DFT results

According to r2SCAN-D4/SMD//B3LYP-D4, aqueous-phase Si–H scission by HF<sub>2</sub>⁻ in the Si(SiH<sub>3</sub>)<sub>3</sub>-H cluster model of Si (plus 6 explicit H2O, etchant conc. 1 M, proceeding directly with no adduct on a path other than the lowest found) (remark: this method missed its lab check) has a free energy of activation ΔG<sub>act</sub> (25 °C, max. rise from reactants or any prior minimum) of 96.6 kJ mol⁻¹. At the r²SCAN level, a Zn atom (neighbours O at 1.92, 1.98 and 2.14 Å; H at 1.64 Å; nearest metal Zn at 2.72 Å; 1.64 Å from the defect) at an O vacancy with one H 4.2 Å away (charge -1; as H on metal; the missing O was bonded to 2 In, 1 Ga and 1 Zn; the metals nearest to the vacant site are In at 1.6 Å, In at 2.0 Å, Zn at 2.2 Å, Ga at 3.3 Å and Ga at 3.4 Å) in InGaZnO<sub>4</sub> in the amorphous phase (remark: not checked against measurements; a learned potential made the glass; metals trap two of the electrons, and in HSE06 such forms are almost never as stable as charge +1; without the cell's charged background, about 0.2 eV higher per unit of positive charge; with the core hole its sign may differ) shows an initial-state contribution to the Zn 1s binding energy shift from the average over Zn atoms in the defect-free film of 0.42 eV and a defect-induced initial-state shift in the Zn 1s binding energy of the same atom of 0.62 eV. At the r²SCAN level, O_i defect in amorphous Ga-Zn oxide, cation ratio Ga:Zn = 1:2 (at a site where it rests at charge 0 as a peroxide ion, with O bonded to Zn at 1.97 Å, Ga at 2.21 Å, Zn at 2.24 Å, and O bonded to Zn at 1.93 Å, Zn at 2.00 Å, Fermi level at the conduction band minimum, against ½O2) (remark: a learned potential made the glass; not checked against measurements, and a related check on crystals missed; one site in one model; includes a lasting rearrangement of the glass) shows an E<sub>form</sub>, charge state -2 of -1.81 eV. At the HSE06 level, a hafnium substitutional on zirconium paired with a carbon substitutional on oxygen (Hf<sub>Zr</sub>–C<sub>O</sub>) in monoclinic ZrO<sub>2</sub> (charge -1, spin 1/2, on the O site with 4 Zr at a mean 2.21 Å, about C1 symmetry, nucleus: O with 4 Zr at 2.14 to 2.28 Å, 2.69 Å from the atom with the most spin) (remark: this charge is never the stable one) shows a net p-electron spin within the atom's projector augmented-wave sphere of 0.018 electrons.